Within LDA, tetragonal CdPbS2 [P-4m2, No. 115] is found to have a hole mass (harmonic mean over directions) of 0.753 m_e. cubic BAs (+1.6% biaxial strain in (111), no Poisson relaxation) was studied in BLYP, where its hole mass (harmonic mean over directions) equals 0.233 m_e, its energy relative to the unstrained cell equals 7.029 meV/atom and its mean in-plane stress, positive in tension equals 4.736 GPa. PbFCl-type CaFCl (+3% biaxial strain in (001), no Poisson relaxation) was studied in LDA (remark: doubtful), where its hole mass (harmonic mean over directions) equals 1.570 m_e. Within PBE, CaO ((001) in-plane biaxial strain of +1.2%) is found to have a hole mass (harmonic mean over directions) of 0.870 m_e, an energy relative to the unstrained cell of 2.582 meV/atom and a mean in-plane stress, positive in tension of 2.497 GPa. Within r²SCAN+rVV10, cubic CaF2 [Fm-3m, No. 225] ((001) in-plane biaxial strain of -1%) is found to have a hole mass (harmonic mean over directions) of 1.911 m_e. Within PBEsol, InGaN2 [R-3m] (remark: doubtful) is found to have a hole mass (harmonic mean over directions) of 0.598 m_e. antifluorite Rb2S (+2.25% [001] uniaxial strain) was studied in PW91 (remark: doubtful), where its hole mass (harmonic mean over directions) equals 2.748 m_e. Within WC, CuAu-ordered InGaP2 [P-4m2, No. 115] is found to have a hole mass (harmonic mean over directions) of 0.172 m_e. Within PBE+D3, antifluorite Li2Se (3 GPa) is found to have a hole mass (harmonic mean over directions) of 0.545 m_e. Within r2SCAN, calcite CaCO3 [R-3c] is found to have a hole mass (harmonic mean over directions) of 2.660 m_e. Within r2SCAN, O3-NaScO2 [R-3m] (-1% biaxial strain in the (0001) plane) is found to have a hole mass (harmonic mean over directions) of 1.030 m_e, an energy relative to the unstrained cell of 2.666 meV/atom and a mean in-plane stress, positive in tension of -3.518 GPa. Within GLLB-SC, trigonal CaMg2Sb2 [P-3m1, No. 164] (1 GPa) is found to have a hole mass (harmonic mean over directions) of 0.264 m_e. Within PBEsol, hexagonal Na2LiSb [P6_3mc, No. 186] is found to have a hole mass (harmonic mean over directions) of 0.254 m_e, a shear modulus (Hill average) of 7.47 GPa, a Young's modulus (Hill average) of 19.97 GPa, a highest zone-centre vibration of the computed cell of 327.9 cm⁻¹, an energy of mixing from Na3Sb and Li3Sb in the P63/mmc structure of 54.62 meV/atom and a Poisson's ratio (Hill average) of 0.338. Within mBJ, rhombohedral Ca2PI [R-3m, No. 166] ((11-20) in-plane biaxial strain of -1.6%) is found to have a hole mass (harmonic mean over directions) of 0.894 m_e. AgGaTe2 [I-42d] was studied in PBEsol+D3(BJ), where its hole mass (harmonic mean over directions) equals 0.098 m_e. Within PBEsol, orthorhombic InAlPAs [Pmm2, No. 25] (-1.5% biaxial strain in (001), no Poisson relaxation) is found to have a hole mass (harmonic mean over directions) of 0.191 m_e, an energy relative to the unstrained cell of 5.639 meV/atom and a mean in-plane stress, positive in tension of -2.518 GPa.